DFT results

compound, case, theory, shortest bond length Ru-Ru [Å], longest bond length Ru-Ru [Å], bond length Ru-C (to the adsorbate) [Å]
bare Ru(0001) surface, "surface Ru atom (bonded to 9 Ru, and to 2 C of the adsorbate; 0.2 Å above the adsorbate-free surface's top heavy atom) beside intact adsorbed 1,3-dimethylimidazol-2-ylidene, coverage 0.99 per nm²", r2SCAN+rVV10, 2.71, 2.80, 2.21